{"formula": "a bilayer of GaSe-type Ga2SeTe (Te-Ga-Ga-Se from the bottom) on ZrSe2 midway between AbC AbbA and AbC BccB stacking", "case": "sites lettered from the bottom, anions in capitals, strained to a common lattice", "xc": "r2SCAN+rVV10", "remark": "not checked against measurements; rough, as the gap is nearly or fully closed", "energy relative to AbC AbbA stacking [meV per unit cell]": 20.95, "interlayer distance between facing atomic planes [angstrom]": 3.457, "change in electrostatic potential from the bottom vacuum to the top vacuum [mV]": -219.3}
{"formula": "bilayer of GaSe-type Ga2SSe (Se-Ga-Ga-S from the bottom) on HfS2 in AbC BccB stacking", "case": "stacking sequence read from the bottom up, capital letters denote anions, lattice-matched by strain", "xc": "LDA", "remark": "not checked against measurements", "energy relative to AbC AbbA stacking [meV per unit cell]": 16.83, "interlayer distance between facing atomic planes [angstrom]": 3.054, "change in electrostatic potential from the bottom vacuum to the top vacuum [mV]": -154.6, "interlayer shear mode frequency in the rigid-layer approximation [cm-1]": 11.4, "rigid-layer breathing mode frequency [cm-1]": 29.4}